## monoclinic TlCdO5P [C2/c, no. 15]
r2SCAN shifted to the HSE06 gap results
direct absorption onset at α = 1 μm⁻¹: 3.92 eV
calculated E_onset − Eg: 1.18 eV
direct absorption onset at α = 10 μm⁻¹: 4.81 eV
direct-transition absorption coefficient α(589 nm): 0.00 per μm
ideal solar cell efficiency for a 0.5 μm thick absorber with direct absorption only: 0.5 %

## orthorhombic Ni4NbB2 [Cmmm, no. 65]
r2SCAN results
shear modulus μ: 128 GPa
E: 329 GPa
Poisson ratio (ν): 0.29
density: 8.41 g/cm³
bulk modulus −V(∂P/∂V): 260 GPa
universal anisotropy index A^U: 0.71

## tetragonal ZnYAsO [P4/nmm, no. 129]
r2SCAN results
electron mass m* in the basal (ab) plane: 0.51 m_e
electron effective mass along the c axis: 0.95 m_e

## hexagonal Hg2Th [P63/mmc, no. 194]
r2SCAN results
hyperbolic bandwidth: 0.00 eV
mean imaginary dielectric constant ε₂ due to interband transitions at wavelengths of 800 to 2500 nm: 37